Q: What does DFT-LDA give for a vanadium atom occupying a Pd lattice site in B20 PdAl (dopant: V, 12.5%)?
A: The density of states within about 0.4 eV of the Fermi energy is 0.394 states/eV per atom, the spin polarization P close to the Fermi level is 16.40 %, the net spin magnetization integrated over the cell is 2.948 μB and the highest spin moment of any atom is 2.168 μB.

Task: estimate the DFT-LDA result for a neutral Sb monovacancy (site 1 of 5) in Bi₅Sb₇ (Cm) (supercell of 36 atoms, under bismuth-rich conditions) (remark: doubtful).
Answer: ΔE_f 1.61 eV

Q: What does DFT (PBEsol) give for NbIr3 (Pm-3m)?
A: The density of states within about 0.4 eV of the Fermi energy is 0.440 states/eV per atom.

Task: estimate the optB88-vdW result for AuInTe₂ (P2₁).
Answer: electron effective mass m* 0.30 mₑ

Task: estimate the DFT (PBEsol) result for K₄LiCuAsSb (Cm) (remark: doubtful).
Answer: ε(0) 12.5

Task: estimate the r2SCAN meta-GGA result for a Sn atom occupying a Ga lattice site in Y₂GaSi₂ (P4/mbm) (1/6 substitution).
Answer: ΔE_sub 0.22 eV

Q: What does r2SCAN meta-GGA give for ZnAl₂SiAs₄ (I-42m)?
A: The hole conductivity effective mass (directional harmonic mean) is 0.259 mₑ, the G_Hill is 46.38 GPa, the Young's modulus (Voigt–Reuss–Hill average) is 115.7 GPa, the elastic tensor component C11 is 119.0 GPa, the elastic tensor component C12 is 53.79 GPa and the elastic tensor component C13 is 55.87 GPa.

Task: estimate the DFT (PBEsol) result for a neutral F vacancy in BiSF (P63mc) (24-atom cell) (remark: doubtful).
Answer: net spin magnetization integrated over the cell 0.089 μB and highest spin moment of any atom 0.021 μB

Task: estimate the MS0 result for a Hg atom occupying an Al lattice site in iron monoaluminide (FeAl) (Pm-3m) (dopant: Hg, 25%).
Answer: net spin magnetization integrated over the cell 9.687 μB and highest spin moment of any atom 2.538 μB

Q: What does DFT (PBEsol) give for VCoSi (F-43m)?
A: The cell length a is 5.362 Å, the volumetric mass density is 5.945 g cm⁻³, the average nearest-neighbor distance ⟨d_NN⟩ is 2.322 Å and the average distance from Si to its 4 nearest neighbors is 2.322 Å.

Q: What does r2SCAN+rVV10 give for Li₂CdCoN₂ (Cm) (remark: doubtful: a missing or small moment may come from starting with too little spin, or none)?
A: The V/N is 11.1 A^3/atom.

Q: What does HSE06 hybrid DFT give for a neutral P vacancy (site 6 of 6) in In7P6Sb (P1) (28-atom cell)?
A: The calculated gap between the highest occupied and lowest unoccupied levels is 0.000 eV.

Task: estimate the HSE06 hybrid DFT result for a neutral Fe vacancy in HfFe4Al (F-43m) (24-atom cell).
Answer: density of states within about 0.4 eV of the Fermi energy 0.496 states/eV per atom, spin polarization P close to the Fermi level -28.89 %, net spin magnetization integrated over the cell 35.15 μB and highest spin moment of any atom 2.826 μB

Q: What does PET-MAD-S 1.6 (machine-learned potential) give for a neutral In monovacancy (site 1 of 2) in Ag₁₅In₄Bi (P4/mmm) (supercell size: 40 atoms, reference: pure elements)?
A: The ΔE_f is 1.10 eV.

Q: What does WC give for A15 V₃Pd?
A: The density of states within about 0.4 eV of the Fermi energy is 1.360 states/eV per atom.

Task: estimate the DFT (PBEsol) result for the (100) surface of LaNiRuGe2 (I-4m2) (6.1 Å film).
Answer: surface formation energy 1.64 J m⁻²

Task: estimate the r2SCAN+D3(BJ) result for a neutral H interstitial in InSb2O4Br (P4/mmm) (32-atom cell, from the pure elements).
Answer: ΔE_f 2.02 eV

Q: What does MACE-MPA-0 (machine-learned potential) give for Ba₃Sr₅S₈ (Amm2)?
A: The transverse sound velocity v_t of the polycrystalline aggregate is 2.474 km s⁻¹ and the θ_D from the mean sound velocity is 263.6 K.

Q: What does DFT (PBEsol) give for Pb substituting for In in MoPd6In (P4/mmm) (1 in 4)?
A: The density of states within about 0.4 eV of the Fermi energy is 0.705 states/eV per atom, the spin polarization P close to the Fermi level is 13.89 %, the net spin magnetization integrated over the cell is 2.72 μB and the highest spin moment of any atom is 0.508 μB.

Task: estimate the r2SCAN meta-GGA result for a Bi atom occupying a Sn lattice site in MgAg₂SnSe₄ (I-4) (1/4 substitution).
Answer: cell length a 6.120 Å, cell parameter along the c axis 11.85 Å, mean distance between the dopant and its 4 nearest neighbours 2.737 Å and change in cell volume per atom 1.194 %

Q: What does N12 give for a 2D sheet of SnGeSe₄ (C2/c) (1 ML)?
A: The ionisation energy is 5.57 eV.

Q: What does DFT (PBEsol) give for WIrCo₂ (Cmcm)?
A: The softest optical mode frequency at q = 0 (negative if unstable) is 99.63 1/cm.

Task: estimate the r2SCAN meta-GGA result for a neutral N vacancy (site 3 of 3) in Zr4NbN5 (R-3m) (30-atom cell, from the pure elements).
Answer: ΔE_f 3.54 eV

Q: What does r2SCAN meta-GGA give for TiRhCoSn (F-43m) (remark: not the ground state)?
A: The calculated electronic band gap is 0.00 eV.